First-principles data

clean (100) surface of TiN, C atom (bonded to 3 H and C; one of 3 alike) of intact adsorbed NEt3, coverage 0.86 × 10¹⁴ cm⁻² by RPBE ΔSCF on r2SCAN+rVV10 geometries (remark: not checked against measurements; the hole is probably overscreened in this small cell) => core-level C 1s binding-energy shift (relative to C bonded to 3 H and C in gaseous NEt3, after adding the adsorbate-free surface's work function) -1.48 eV